{"compound": "ZnNiGe2O6", "space_group": "No. 15", "method": "r2SCAN+U", "B0 [GPa]": 125}
{"compound": "W2MoB", "space_group": "No. 63", "method": "r2SCAN meta-GGA", "DOS(EF) [per eV per atom]": 0.51}
{"compound": "Sc2MnGaC", "space_group": "No. 123", "method": "r2SCAN meta-GGA", "net spin moment [μB/atom]": 0.00}
{"compound": "CdIn4Sb4S", "space_group": "No. 160", "method": "r2SCAN+rVV10", "B/G": 2.25, "longitudinal elastic wave velocity (vl) [km/s]": 3.69, "vt [km/s]": 1.95, "average sound velocity [km/s]": 2.18, "TD [K]": 203, "lower limit of lattice thermal conductivity [W/m·K]": 0.41}
{"compound": "Pd2CuAl3", "space_group": "No. 164", "method": "r2SCAN meta-GGA", "ε′(633 nm)": -1.3, "imaginary part of the dielectric function at 633 nm": 8.8}
{"compound": "Rb2LiNpS4", "space_group": "No. 10", "method": "r2SCAN+rVV10", "nearest-neighbour bond length d(Np–S) [angstrom]": 2.50, "nearest-neighbour bond length d(Li–S) [angstrom]": 2.67, "nearest-neighbour bond length d(Rb–S) [angstrom]": 3.22}
{"compound": "LaAu3", "space_group": "No. 225", "method": "r2SCAN meta-GGA", "DOS(EF) [per eV per atom]": 0.25}
{"compound": "Ba3Ag3InTe6", "space_group": "No. 36", "method": "r2SCAN+rVV10", "electron density-of-states effective mass [m_0]": 0.26, "electron effective density of states (Nc) at room temperature [cm⁻³]": 3.3e+18, "energy difference between the first and second conduction bands [eV]": 0.21, "effective mass (holes) [m_0]": 0.54, "mh* (DOS) [m_0]": 0.79, "effective valence band density of states (300 K) [cm⁻³]": 1.8e+19}
{"compound": "Ho3Pt4", "space_group": "No. 148", "method": "r2SCAN meta-GGA", "remark": "metallic, and in good metals electrons carry most of the heat", "B/G": 3.80, "longitudinal elastic wave velocity (vl) [km/s]": 3.39, "vt [km/s]": 1.50, "average sound velocity [km/s]": 1.69, "TD [K]": 185, "lower limit of lattice thermal conductivity [W/m·K]": 0.48}
{"compound": "Co2HfIn", "space_group": "No. 225", "method": "r2SCAN meta-GGA", "heat of formation [eV per atom]": -0.30}
{"compound": "Sc4BiSb2Se", "space_group": "No. 10", "method": "r2SCAN meta-GGA", "calculated band gap [eV]": 0.00}
{"compound": "Ge2SiAs3", "space_group": "No. 12", "method": "r2SCAN+rVV10", "mh* (DOS) [m_0]": 1.8, "effective valence band density of states (300 K) [cm⁻³]": 6.1e+19, "splitting of the top two valence bands [eV]": 0.33}
{"compound": "Co3Ge4", "space_group": "No. 12", "method": "r2SCAN meta-GGA", "single-crystal elastic constant C44 [GPa]": 83.1, "single-crystal elastic constant C55 [GPa]": 69.5, "single-crystal elastic constant C66 [GPa]": 71.5, "single-crystal elastic constant C15 [GPa]": -28.9, "single-crystal elastic constant C25 [GPa]": 20.6, "single-crystal elastic constant C35 [GPa]": -13.0}
{"compound": "Na2FeO3", "space_group": "No. 2", "method": "r2SCAN+U", "hole mass along an axis tilted 16° from [1−10] [m_0]": 5.4, "hole mass along an axis tilted 6° from [110] [m_0]": 12, "mh at 13° to [001] [m_0]": 19}
{"compound": "Ti3Pd12Zn", "space_group": "P4/mmm", "method": "r2SCAN meta-GGA", "Im ε_inter at ħω = 3 eV": 27, "Im ε_inter at ħω = 5 eV": 6.2}
{"compound": "Zr2Zn3Al3", "space_group": "Pmmm", "method": "r2SCAN meta-GGA", "nearest-neighbour bond length d(Zn–Al) [angstrom]": 2.83, "nearest-neighbour bond length d(Zr–Al) [angstrom]": 2.85}
{"compound": "C16H18ClNO2S", "space_group": "No. 2", "method": "r2SCAN+rVV10", "average Bader volume per C atom [Å³]": 9.5, "average Bader volume per H atom [Å³]": 6.4, "average Bader volume per O atom [Å³]": 17.3, "average Bader volume per N atom [Å³]": 12.9, "average Bader volume per S atom [Å³]": 14.5, "average Bader volume per Cl atom [Å³]": 29.8}
{"compound": "ZnGaAl", "space_group": "No. 38", "method": "r2SCAN meta-GGA", "Im ε_inter at ħω = 3 eV": 11, "Im ε_inter at ħω = 5 eV": 1.9}
{"compound": "K2Dy4Cu4Se9", "space_group": "No. 12", "method": "HSE06 hybrid DFT", "remark": "4f levels left out", "calculated band gap [eV]": 1.55}
{"compound": "Cs5Np2F12", "space_group": "No. 12", "method": "r2SCAN meta-GGA", "magnetic polarization J [T]": 0.20, "spin polarisation at the Fermi level [%]": 100}
{"compound": "Ni2Zn3Si", "space_group": "No. 227", "method": "r2SCAN meta-GGA", "DOS(EF) [per eV per atom]": 0.28}
{"compound": "CaMgPd2Ge2", "space_group": "No. 164", "method": "r2SCAN meta-GGA", "electric field gradient Vzz at Ge [×10²¹ V/m²]": 7.41, "asymmetry parameter of the electric field gradient at Ge": 0.00, "size of the Ge NMR quadrupolar coupling CQ [MHz]": 35.1, "highest NQR transition frequency for Ge [MHz]": 5.85}
{"compound": "YMg2Sn2", "space_group": "No. 123", "method": "r2SCAN meta-GGA", "bare intraband plasma frequency ħω_p [eV]": 4.82, "lowest bare plasma energy over all polarisations [eV]": 4.00, "ħω of the lowest plasmon [eV]": 12.87, "plasmonic figure of merit −ε′/ε″ at 633 nm": 0.12, "total solar absorptance of an opaque surface [%]": 40, "visible light transmission (VLT) through a 10 nm film [%]": 22}
{"compound": "YZrMo4", "space_group": "No. 216", "method": "r2SCAN meta-GGA", "shear modulus μ [GPa]": 49.5, "elastic modulus (E) [GPa]": 135, "transverse contraction ratio": 0.37, "ρ_calc [g/cm³]": 8.24, "incompressibility K [GPa]": 170, "universal elastic anisotropy (AU)": 0.06}
{"compound": "Ca2Ag2Ge", "space_group": "C2/c", "method": "r2SCAN meta-GGA", "DOS(EF) [per eV per atom]": 0.19}
{"compound": "CoSc6Br10", "space_group": "No. 2", "method": "r2SCAN+rVV10", "single-crystal elastic constant C24 [GPa]": -2.6, "single-crystal elastic constant C25 [GPa]": -1.4, "single-crystal elastic constant C26 [GPa]": -4.7, "single-crystal elastic constant C34 [GPa]": -6.9, "single-crystal elastic constant C35 [GPa]": -4.8, "single-crystal elastic constant C36 [GPa]": -0.8}
{"compound": "BaCrS3", "space_group": "No. 8", "method": "r2SCAN meta-GGA", "heat of formation [eV per atom]": -1.45}
{"compound": "K4Rh3IrO8", "space_group": "No. 166", "method": "r2SCAN meta-GGA", "average Bader volume per K atom [Å³]": 15.9, "average Bader volume per Rh atom [Å³]": 12.9, "average Bader volume per Ir atom [Å³]": 14.4, "average Bader volume per O atom [Å³]": 10.7}
{"compound": "CuAu-type MgIn", "method": "r2SCAN meta-GGA", "nearest-neighbour bond length d(Mg–In) [angstrom]": 3.16}
{"compound": "NaAgSn2Cl6", "space_group": "No. 146", "method": "r2SCAN+rVV10", "electric field gradient Vzz at Na [×10²¹ V/m²]": 0.41, "asymmetry parameter of the electric field gradient at Na": 0.00, "size of the Na NMR quadrupolar coupling CQ [MHz]": 1.03, "highest NQR transition frequency for Na [MHz]": 0.516, "electric field gradient Vzz at Ag [×10²¹ V/m²]": 4.92, "asymmetry parameter of the electric field gradient at Ag": 0.00}
{"compound": "Na3Ca2RuO6", "space_group": "No. 12", "method": "r2SCAN meta-GGA", "average Bader volume per Na atom [Å³]": 8.3, "average Bader volume per Ca atom [Å³]": 11.4, "average Bader volume per Ru atom [Å³]": 10.2, "average Bader volume per O atom [Å³]": 15.4}
{"compound": "Sc3Bi2Sb", "space_group": "No. 71", "method": "r2SCAN+rVV10", "ε′(633 nm)": 8.8, "imaginary part of the dielectric function at 633 nm": 17}